DFT results

The bound P–vacancy pair, with the vacancy on the Co site, in cubic CoSi2 (cobalt disilicide) (Fm-3m, No. 225) (P next to 8 Si) was studied in RPBE on rescaled r2SCAN geometries (remark: not checked against measurements), where its binding energy of interstitial phosphorus to the vacancy excluding ZPE (positive for attraction) equals 1.57 eV and its Eb(P–vacancy) for interstitial P (positive = bound, incl. r²SCAN ZPE) equals 1.58 eV.

Within RPBE on rescaled r2SCAN geometries, the bound P–vacancy pair, with the vacancy on the Rh site, in cubic RhAl (rhodium aluminide) (Pm-3m, No. 221) (P next to 8 Al and 6 Rh) (remark: not checked against measurements; the small cell strains the interstitial, raising its energy) is found to have a binding energy of interstitial phosphorus to the vacancy excluding ZPE (positive for attraction) of 3.54 eV and an Eb(P–vacancy) for interstitial P (positive = bound, incl. r²SCAN ZPE) of 3.58 eV.